- Co diffusing along the Σ7 (321) grain boundary with symmetric tilt about [-111] in face-centred cubic Cu: RPBE (remark: the same calculation in r2SCAN missed its lab check) energy of substitutional Co relative to the lowest-energy Co configuration there 0.00 eV, substitutional cobalt–copper vacancy pair energy relative to the most stable cobalt state there 0.29 eV, ΔE_int for Co (interstitial or interstitialcy, relative to the most stable Co state there) 0.44 eV